Computed values

crystal, space group, case, theory, remark, result
gaseous Zn(OAc)2, -, name: bis(acetato)zinc, binary-encounter-Bethe (BEB) theory on Hartree-Fock orbitals with an ωB97M-V threshold, not checked against measurements, Maxwellian EII rate coefficient at kT_e = 2 eV 2.1e-16 m³/s; Maxwellian EII rate coefficient at kT_e = 3 eV 2e-15 m³/s; Maxwellian EII rate coefficient at kT_e = 5 eV 1.5e-14 m³/s; Maxwellian EII rate coefficient at kT_e = 10 eV 8.9e-14 m³/s
bare W(110) surface, -, "surface W atom (bonded to 10 W, and to O of the adsorbate; 0.1 Å above the adsorbate-free surface's top heavy atom; one of 2 alike) beside intact adsorbed Mo(CO)6, θ = 0.88 nm⁻²", r2SCAN+rVV10, "at best metastable, as a reacted form is lower", minimum bond distance r_min(W–W) 2.69 Å; largest bonded W–W distance 3.26 Å; interatomic distance of the W-O bond (substrate to adsorbate) 2.25 Å
ScAl7N8, Cm, "interstitial O, an ordered alloy", r2SCAN with HSE06 band edges, a lower state may be missing; such peaks were too low in GaN, emission maximum assuming radiative hole capture by a center of charge -2 1.39 eV
elementary step Ti(CH3C(CH3)O)_ad → Ti_ad + CH3C(CH3)O_ad on aluminum-terminated Al3Ti(110), -, -, rev-vdW-DF2, this method missed its lab check, activation barrier relative to the adsorbed reactant 1.48 eV
a-Si3N4 with 4.3 NH2/nm² and 4.3 NH/nm², -, "reaction NH2* + EtSH → SEt* + NH3 (EtSH = ethanethiol), surface cell area 1.16 nm²", r2SCAN+rVV10, this method missed its lab check on barriers; its edge-sharing tetrahedra may be unusually reactive; one patch of a glass that a learned potential made; the slab has a lower form, activation energy from the adsorbed state 1.10 eV; transition-state energy referenced to the reactants at infinite separation 0.43 eV
"hydroxylated α-cristobalite SiO2(101) (single silanols, 4.9 OH/nm²)", -, "Cl atom (in Cl2HMoO2; bonded to Mo; accepting an H bond from O; one of 2 alike) of the adsorbed product of the step O-MoOCl3* + H2O → O-MoOCl2(OH)* + HCl (earlier: MoOCl4 binds at O-H and loses Cl as HCl), θ = 0.61 nm⁻²", r2SCAN on r2SCAN+rVV10 geometries, the product may have lower forms, ground-state Bader charge of Cl -0.54 e; atoms-in-molecules (AIM) charge on Cl with the core vacancy present and its charge counted 0.09 e; Bader electron gain ΔN of the adsorbate in response to core ionization (overestimates the transferred charge) 0.21; highest minus lowest initial-state Cl 2p3/2 core-level shift (CLS) among like atoms 0.29 eV
the gas-phase reaction Te(tBu)2 + NH3 → Te(tBu)(NH2) + isobutane, -, -, transition-state theory on CCSD(T)//PBE0-D3(BJ), not checked against measurements; the barrier from the reactants' complex may be much higher, log10 k_eff (s⁻¹) per molecule at 100 Pa co-reactant pressure and 200 °C -24.5; log10 k_eff (s⁻¹) per molecule at 100 Pa co-reactant pressure and 300 °C -19.8; log10 k_eff (s⁻¹) per molecule at 100 Pa co-reactant pressure and 400 °C -16.4
SiO2-covered Si(001) (model #3), -, "model's only Si atom bonded to two Si, one H and one O in the Si in a stack", PBEsol on HSE06 geometries, atoms' shifts narrowly missed their lab check; one small model of the interface; the frozen core made Si's shifts 12% too large in test molecules, initial-state Si 2p binding-energy shift (relative to the mean line inside the Si) 0.23 eV